At the SOGGA level, MnNi2Al3 in P4/mmm shows a calculated band gap of 0.00 eV. According to r²SCAN, ordered Cd0.25Zn0.75Se0.75Te0.25 in Pmm2 (under uniaxial strain of +2.4% in the [010] direction) has a lowest optical phonon at the zone centre (negative if imaginary) of 46.35 cm⁻¹. According to r²SCAN, TaW3 in Immm (+2% equibiaxial strain in (001)) has a calculated band gap of 0.00 eV. At the r2SCAN-L level, BeO in P42/mnm (+1% uniaxial strain along [001], other dimensions held) shows an energy relative to the unstrained cell of 0.817 meV/atom and a uniaxial stress, positive in tension of 4.587 GPa. At the r²SCAN level, Hg4Mg2SSe5 in Cm shows an electron effective mass of 0.09 m_e. At the AM05 level, AsPSe4Y6 in C2/m (remark: doubtful: it includes the strain energy of another functional's geometry) shows a formation energy of -1.78 eV/atom. At the HSE level, SiS2 in Pna21 (-0.75% biaxial strain in the (001) plane) shows a calculated smallest direct gap of 4.338 eV, an energy relative to the unstrained cell of 0.539 meV/atom and a mean in-plane stress, positive in tension of -0.523 GPa. According to GGA-PBEsol, Be3Se4Zn in P-43m has a volume of 18.2 Å³/atom. According to HSE, Li5CuO4 in C2/m (-1.5% biaxial strain in the (100) plane) (remark: without LO-TO splitting) has a highest zone-center phonon of 664 cm-1. At the GGA-PBEsol level, Cs3SeO4F in P-43m (on the lattice of Cs3TeO4F) (remark: doubtful: two programs disagree under PBEsol; without LO-TO splitting) shows a highest zone-center phonon of 806 cm-1. According to r²SCAN, ordered ZnGe0.5Si0.5Sb1.5P0.5 in P1 has a formation energy of -0.09 eV/atom. At the HISS level, InNiZr2 in P4/mmm shows an elastic constant C33 of 176.1 GPa, an elastic constant C44 of 23.14 GPa, a Poisson's ratio (Hill average) of 0.407, a longitudinal speed of sound in a polycrystal of 4.443 km/s, a transverse speed of sound in a polycrystal of 1.757 km/s and an elastic Debye temperature of 222.6 K.